the reaction Ru(CH3)Cl(CO)3* → RuCl(CO)3* + CH3* on Al-terminated RuAl(100) by rev-vdW-DF2 (remark: this method missed its lab check; no saddle, as the path falls straight to the products) → proposed-path barrier height above the adsorbed initial state 0.28 eV
Mo(NH2)(PF3)3* decomposition to Mo(NH)(PF3)3* + H* over Mo/N-terminated β-Mo2N(001) by harmonic transition-state theory on rev-vdW-DF2 (remark: this method missed its lab check on barriers) → decadic logarithm of the forward rate coefficient in s⁻¹ at 200 °C -1.4, decadic logarithm of the forward rate coefficient in s⁻¹ at 300 °C 1.1, decadic logarithm of the forward rate coefficient in s⁻¹ at 400 °C 2.9, log10(k_rev/s⁻¹) at 300 °C, per site at unit coverages 2.6
β-Ga2O3 in C2/m, V_O, fourfold O site, neutral, 1e20 defects/cm³, axes b < c < a by PBEsol (partly with r2SCAN force constants) + T-matrix and Boltzmann transport (remark: the same calculation in r2SCAN missed its lab check; a lower structure may have been missed; this charge state may not be the stable one) → lattice contribution to the thermal conductivity parallel to a at 300 K 10.4 W m⁻¹ K⁻¹, κ_ph (∥ b, T = 300 K) 17.2 W m⁻¹ K⁻¹, lattice thermal conductivity κ_L along c* at 300 K 14.0 W m⁻¹ K⁻¹
PtPb3Bi in P42/mnm, r2SCAN structure by r²SCAN (remark: without dispersion, so weakly bound layers or chains may lie too far apart) → ρ₀λ product along a (constant mean free path approximation) 29.2 ×10⁻¹⁶ Ω m², resistivity–mean free path product for transport along c, constant-λ approximation 14.9 ×10⁻¹⁶ Ω m², resistivity scaling figure of merit ρλ (constant-λ approximation, from orientation-averaged σ) 22.1 ×10⁻¹⁶ Ω m²